MACE-MPA-0 (machine-learned potential) gives the (100) surface of V5Mo in C2/m (11.0 Å film) a surface energy of 2.82 J/m2.
r2SCAN+rVV10 gives monoclinic Co$_3$NiS$_4$Se$_4$ in C2/m a density of 5.721 g/cm³, a mean distance to the nearest neighbour of 2.268 Å, a lattice constant a of 9.868 Å, a lattice constant b of 6.756 Å, a lattice constant c of 7.611 Å and a β of the conventional cell of 129.0 °.
DFT-PBEsol predicts that the point defect v$_{C}$[0] (site 5 of 6) in monoclinic C$_6$Nb$_3$V$_2$W in Pm (24-atom host supercell, chemical potentials taken from the elemental phases) has a formation energy of -0.31 eV.
DFT-HSE06 predicts that the point defect V$_{Zr}$[0] (site 1 of 3) in monoclinic NO$_3$Zr$_8$ in C2/m (36-atom host supercell, chemical potentials taken from the elemental phases) (remark: doubtful: it includes the strain energy of another functional's geometry) has a formation energy of 3.65 eV.
DFT-r2SCAN predicts that a (100) slab of tetragonal As$_2$CoRhSr in I$\bar{4}$m2 (d$_{slab}$ = 3.9 Å) (remark: doubtful: it includes the strain energy of another functional's geometry) has a surface energy of 0.97 J/m2.
PET-OMat-S (machine-learned potential) gives the point defect Au$_{Mg}$ in tetragonal HfMgN$_2$ in I4$_1$/amd (1/8 substitution) a substitution energy of 5.08 eV.
DFT-HSE06 predicts that the (110) surface of Ti3Ni5 in P4/mmm (6.5 Å film) has a computed band gap of 0.00 eV.
PET-OMat-S+D3(BJ) (machine-learned potential) predicts that triclinic Mo$_4$S$_6$SeTe in P1 has a formation energy of -0.88 eV/atom.
GAM predicts that a (001) slab of monoclinic Si$_4$TiV in C2/m (d$_{slab}$ = 7.1 Å) has a work function of 4.30 eV.
DFT-PBEsol gives rhombohedral AuPd$_3$Sb$_8$ in R$\bar{3}$ a volume of 23.0 Å³/atom.
HSE12s predicts that vanadium replacing Zr in cubic AlO$_6$Sr$_2$Zr in Fm$\bar{3}$m (1/4 substitution) has a density of states within about 0.4 eV of the Fermi level of 0.338 states/eV per atom.
DFT-r2SCAN gives Hf substituting for Sc (next to 1 Ga, 3 Ni, 4 Rh and 6 Sc) in Sc4Rh2NiGa in R-3m (1 in 16) a lattice constant a of 4.571 Å, a lattice constant c of 22.52 Å, a mean distance from the doped site to its 14 nearest neighbours of 2.954 Å and a change in volume per atom of 0.258 %.